Computed values

With r2SCAN+rVV10, we obtain for the reaction NH2* → NH* + H* (decomposition of an adsorbed fragment; the group's H moves to a surface C atom that is bonded to its site) at the two atoms of one dimer (C-NH2 and bare C) on otherwise H-passivated diamond(001)-2×1 (1.01 nm² cell) a H–C distance for the bond formed in the reaction, in the product of 1.09 Å.